According to r²SCAN-D4//ωB97X-D3(BJ), dissociative ionization of gaseous CH2FBr into CHFBr + H⁺ + 2 e⁻ by electron impact has a thermochemical threshold energy at 0 K of 17.59 eV.